Calculated properties

Q: What does hybrid DFT (HSE06) give for Al substituting for Tl (site 1 of 2) in TlInBr3 (R3) (1 in 6)?
A: The calculated largest spacing between adjacent energy levels near the Fermi level is 2.226 eV and the calculated energy of the lowest unoccupied state relative to the highest occupied state is 2.226 eV.

Task: estimate the DFT-PBEsol result for tetragonal SnNbZr (No. 139).
Answer: average DOS within approximately ±0.2 eV of the Fermi level 0.562 states/eV per atom, G$_H$ 44.85 GPa, Hill Young's modulus E$_H$ 121.2 GPa, C$_{11}$ 160.9 GPa, C$_{12}$ 141.2 GPa and C$_{13}$ 95.52 GPa